| Formula | Symmetry | Case | Method | Result |
|---|---|---|---|---|
| CaGaBr₃ | R3̄c | - | DFT-r2SCAN | net spin moment 0.00 μ_B/atom |
| BiInNbTe₅ | P1 | - | r2SCAN+rVV10 | mass per unit volume 6.61 g/cm^3; energy above the lowest-energy combination of other phases 38 meV per atom; atomisation energy per atom 3.44 eV per atom; density of states at the Fermi energy 0.17 per eV per atom |
| Mn₄NH₃ | Pm3̄m | double counting: fixed, bands: pbesol, kelvin: 600 | PBEsol+DMFT at 600 K with no U on the anions and a fixed double counting | magnetic-ion contribution to the states at the poorer edge of the DMFT gap (0 if there is no gap or a wide band sets it) 0.00 % |
| BaNiTe₃ | P2₁/m | - | DFT-r2SCAN | E_f -0.90 eV per atom |
| KLaNiN₂ | P2/m | - | DFT-r2SCAN | mass per unit volume 4.45 g/cm^3; energy above the lowest-energy combination of other phases 71 meV per atom; atomisation energy per atom 4.44 eV per atom; density of states at the Fermi energy 0.36 per eV per atom |
| Zn₂MnWS₆ | C2/m | - | r2SCAN+rVV10 | mass per unit volume 4.97 g/cm^3; energy above the lowest-energy combination of other phases 265 meV per atom; atomisation energy per atom 4.01 eV per atom; density of states at the Fermi energy 0.39 per eV per atom |
| Mg2Ga2O5 | C2/m | no spin | DFT-r2SCAN | theoretical min. direct gap 3.89 eV |
| MnRhO2(SeO3) | Pc | - | r2SCAN+U+rVV10 | mass per unit volume 5.88 g/cm^3; energy above the lowest-energy combination of other phases 77 meV per atom; density of states at the Fermi energy 0.09 per eV per atom |